Within r2SCAN, the (001) face of CuTi2O10P2 (space group P21/c, monoclinic) (outermost layer Ti, subsurface O) is found to have an average surface stress (fxx + fyy)/2 (positive in tension) of -0.2 N/m. Within r2SCAN+rVV10 with HSE06 band edges, substitutional P on the Si site in MgAg2SiTe4 (space group I-42m, tetragonal) is found to have a ZPL (e⁻ capture at q = +1) of 0.93 eV, a relaxation energy for electron capture in charge state +1 of 0.18 eV, a ⟨ħω⟩ (e⁻ capture, initial q = +1) of 20 meV, a S (Huang–Rhys, lower bound) for e⁻ capture at q = +1 of 8.9, a classical barrier for nonradiative electron capture in the +1 charge state of 0.79 eV and a PL peak position for radiative electron capture by the +1 charge state of 0.75 eV. Within r2SCAN, the (20-1) face of Sr2MgB2O6 (space group C2/m, monoclinic) (outermost layer O (out of BO), subsurface B (out of BO) and Sr, from the bulk band edges) is found to have a CBM depth below vacuum of 1.6 eV. Within HSE06, H in an interstitial position in SnHfS3 (space group Pnma, orthorhombic) is found to have a (+/-) defect level above the top of the valence band of 1.34 eV and a (+/-) defect level below the bottom of the conduction band of 0.33 eV. The (10-11) face of CrKO2 (space group R-3m, rhombohedral) (outermost layer half a layer of K, subsurface O) was studied in r2SCAN+U (remark: The ionisation energy lies outside the usual range, so it may be wrong), where its change in distance of the outermost K atoms from the slab midplane on relaxation equals 0.79 Å. Substitutional N on the O site in NiCa4O6 (space group R-3c, rhombohedral) was studied in r2SCAN with HSE06 band edges, where its (+/0) defect level above the top of the valence band equals 1.20 eV, its (+/0) defect level below the bottom of the conduction band equals 1.84 eV, its (0/-) defect level above the top of the valence band equals 2.43 eV and its (0/-) defect level below the bottom of the conduction band equals 0.61 eV. A S interstitial in Ge4SeS3 (space group P-1, triclinic) was studied in r2SCAN+rVV10 with HSE06 band edges (remark: further charges may be stable), where its number of unpaired electrons (q = +2) equals 0.00, its number of unpaired electrons (q = +1) equals 1, its number of unpaired electrons (q = 0) equals 0.00 and its number of unpaired electrons (q = -2) equals 0.00. Zn diffusing interstitially in zinc-blende BN (+2 charge state) was studied in r2SCAN (remark: this method missed its lab check), where its migration energy for three-dimensional diffusion equals 1.50 eV. Na on W's site in 2H-WSe2 (space group P63/mmc) (in the growth that favours it most) was studied in r2SCAN+rVV10 with HSE06 band edges, where its ΔEf(q = 0) with the Fermi energy at the VBM equals 3.98 eV, its ΔEf(q = -1) with the Fermi energy at the VBM equals 4.45 eV, its ΔEf(q = -2) with the Fermi energy at the VBM equals 5.36 eV and its ΔEf(q = -3) with the Fermi energy at the VBM equals 6.95 eV. The (011) face of WGaSr2O6 (space group P21/c, monoclinic) (outermost layer half a layer of Ga, subsurface SrO2, from the bulk band edges) was studied in r2SCAN+U, where its CBM depth below vacuum equals 2.6 eV. An Ag interstitial in TaAgO3 (space group R-3c, rhombohedral) (μi fixed by the host's decomposition phases) was studied in r2SCAN with HSE06 band edges (remark: further charges may be stable), where its formation energy with the Fermi level at midgap equals 3.34 eV. Within r2SCAN, Bi in dilute solid solution in B2 AlRu (remark: it replaces Al) is found to have an enthalpy of dissolution per solute atom at saturation of 1.61 eV, a solute relaxation volume of 10.2 Å³ per solute atom and a maximum binding energy between the solute and a neighbouring vacancy of 0.54 eV. Within r2SCAN with HSE06 band edges, Al on Sn's site in HfSnO4 (space group Cmmm) (remark: further charges may be stable) is found to have an emission bandwidth at 300 K for electron capture by a center of charge 0 of 0.70 eV. A random mixed crystal of Ba(Fe0.25Ir0.75)2P2 (space group I4/mmm, tetragonal) was studied in r2SCAN, where its E_mix equals -0.1 meV/atom, its symmetric Margules parameter W equals -0.001 eV per shared site, its net spin magnetic moment per atom equals 0.00 Bohr magnetons per atom, its density equals 8.76 g/cm³ and its relative volume deviation from Vegard's law equals -1.3 %. A Hf interstitial in o-HfO2 (space group Pca21, orthorhombic) was studied in HSE06, where its free-to-bound emission linewidth at 300 K (hole capture in charge state +3) equals 0.71 eV. A neutral Ba vacancy in In3RhMgBa (space group Pmma, orthorhombic) (Ba-rich) was studied in r2SCAN, where its unrelaxed E_form equals 3.10 eV and its change in total magnetization equals 0.0 Bohr magnetons.